Computed values

Task: estimate the DFT (r2SCAN) result for YPdCu (Cmcm, orthorhombic).
Answer: colour parameter L* 76, color coordinate a* 5, b* coordinate in CIELAB colour space 3 and chroma in the CIE L*a*b* colour space 6

Task: estimate the DFT (r2SCAN) result for V2NiAu (P4/mmm).
Answer: colour parameter L* 80, color coordinate a* 1, b* coordinate in CIELAB colour space -1 and chroma in the CIE L*a*b* colour space 1

Q: What does DFT (r2SCAN) give for TaCr2B6 (P6/mmm)?
A: The colour parameter L* is 76, the color coordinate a* is 3, the b* coordinate in CIELAB colour space is 2 and the chroma in the CIE L*a*b* colour space is 3.

Q: What does DFT (r2SCAN) give for NaHg6In (Cmmm)?
A: The colour parameter L* is 83, the color coordinate a* is 0.00, the b* coordinate in CIELAB colour space is -7 and the chroma in the CIE L*a*b* colour space is 7.

Task: estimate the DFT (r2SCAN) result for Ba2Pd4GaSn3 (P-4m2).
Answer: colour parameter L* 84, color coordinate a* -4, b* coordinate in CIELAB colour space 22 and chroma in the CIE L*a*b* colour space 22

Q: What does DFT (r2SCAN) give for Ni3Rh (C2/m)?
A: The colour parameter L* is 87, the color coordinate a* is 0.00, the b* coordinate in CIELAB colour space is -1 and the chroma in the CIE L*a*b* colour space is 1.

Q: What does DFT (r2SCAN) give for LuNiBC (P4/nmm, tetragonal)?
A: The colour parameter L* is 76, the color coordinate a* is 1, the b* coordinate in CIELAB colour space is 0.00 and the chroma in the CIE L*a*b* colour space is 1.

Task: estimate the DFT (r2SCAN) result for BaY4Al5 (P4/mmm).
Answer: colour parameter L* 82, color coordinate a* -1, b* coordinate in CIELAB colour space 1 and chroma in the CIE L*a*b* colour space 1

Task: estimate the DFT (r2SCAN) result for Mg6Cu2Zn (Immm, orthorhombic).
Answer: colour parameter L* 94, color coordinate a* 0.00, b* coordinate in CIELAB colour space 0.00 and chroma in the CIE L*a*b* colour space 1

Q: What does DFT (r2SCAN) give for Ta3Ru2 (P4/mmm, tetragonal)?
A: The colour parameter L* is 77, the color coordinate a* is 1, the b* coordinate in CIELAB colour space is -2 and the chroma in the CIE L*a*b* colour space is 2.

Q: What does DFT (r2SCAN) give for ordered ZrIn0.8Ga0.2 (P4/mmm, tetragonal)?
A: The colour parameter L* is 74, the color coordinate a* is 3, the b* coordinate in CIELAB colour space is 0.00 and the chroma in the CIE L*a*b* colour space is 3.

Task: estimate the r²SCAN+rVV10 result for Ba2InO (Cmcm, orthorhombic).
Answer: colour parameter L* 75, color coordinate a* -2, b* coordinate in CIELAB colour space 7 and chroma in the CIE L*a*b* colour space 7